First-principles data

the cleavage of adsorbed NH₃ to adsorbed NH₂ plus adsorbed H on Mo(110) precovered to 1.1 PhMe per nm² (surface cell area 1.75 nm²) was studied in rev-vdW-DF2, where its N-H distance in the transition state (breaking bond) equals 1.33 Å, its magnitude of the transition state's imaginary frequency (rigid slab) equals 1289 cm-1, its net Bader charge on the adsorbate in the transition state equals -0.34 e and its zero-point correction to the forward barrier equals -0.18 eV.

Within rev-vdW-DF2, N₂H₄* → NH₂NH* + H* on Ru(0001) precovered with 5.9 C₂H₅/nm² (surface cell area 1.02 nm²) is found to have a N-H distance in the transition state (breaking bond) of 1.43 Å, a magnitude of the transition state's imaginary frequency (rigid slab) of 1219 cm-1, a net Bader charge on the adsorbate in the transition state of -0.16 e and a zero-point correction to the forward barrier of -0.25 eV.